Simulation summary

Calculations on Ti2Fe3Pt4 [C2/m] with r2SCAN (remark: without LO-TO splitting) yield an ω_max(Γ) of 259 cm^-1.

With MACE-MPA-0 (machine-learned potential), we obtain for ZrNbSn [I4/mmm] (remark: without LO-TO splitting) an ω_max(Γ) of 211 cm^-1.

With PBEsol, we obtain for Ba2Mg6Sn3 [P-62m] (remark: without LO-TO splitting) an ω_max(Γ) of 277 cm^-1.

With PBEsol, we obtain for In5As2Sb3 [Cm] (remark: without LO-TO splitting) an ω_max(Γ) of 208 cm^-1.

Calculations on VCr2Mn3 [P4/mmm] with PET-OMat-S (machine-learned potential) (remark: without LO-TO splitting) yield an ω_max(Γ) of 297 cm^-1.

With PBEsol, we obtain for IrPtTe6 [R-3] (remark: without LO-TO splitting) an ω_max(Γ) of 192 cm^-1.

Calculations on Pd2Cu3Ga8 [Cmmm] with PET-OMat-S (machine-learned potential) (remark: doubtful: it relaxed to a cell whose proportions differ from the given one's by over 8%; without LO-TO splitting) yield an ω_max(Γ) of 213 cm^-1.

With PET-OMat-S (machine-learned potential), we obtain for CaCuIn [P-62m] (remark: without LO-TO splitting) an ω_max(Γ) of 174 cm^-1.

Calculations on CaRuCoAs2 [I-4m2] with PBEsol (remark: without LO-TO splitting) yield an ω_max(Γ) of 301 cm^-1.

With MACE-MPA-0 (machine-learned potential), we obtain for MgPtIn4 [I4/mcm] (remark: without LO-TO splitting) an ω_max(Γ) of 261 cm^-1.

Calculations on MgSnFeF6 [C2] with PBEsol (remark: without LO-TO splitting) yield an ω_max(Γ) of 433 cm^-1.

With MACE-MPA-0 (machine-learned potential), we obtain for Na2ThAs2 [P-3m1] (remark: without LO-TO splitting) an ω_max(Γ) of 191 cm^-1.